Simulation summary

Ge(001)-(2×1):Cl, reaction GeH2(g) + Cl* → GeH2Cl* (insertion in a surface bond) at a surface Sn atom next to Ge, 2.56 nm² cell / r²SCAN+rVV10 / r(Ge-Sn), bond formed, in the product geometry 2.64 Å / r(Ge-Cl), bond formed, in the product geometry 2.14 Å